Simulation summary

Task: estimate the DD-PBE0 on HSE06 geometries result for Cu on Si's site in diamond cubic Si (space group Fd-3m) (charge -2, spin 1/2, about Cs symmetry, nucleus: Si with 4 Si at 2.36 Å, 7.54 Å from the atom with the most spin, mean of 2 alike) (remark: the isotropic part lacks core polarization).
Answer: isotropic ²⁹Si hyperfine coupling a -17.1 MHz and axial ²⁹Si hyperfine coupling b (A∥ = a + 2b) -2.42 MHz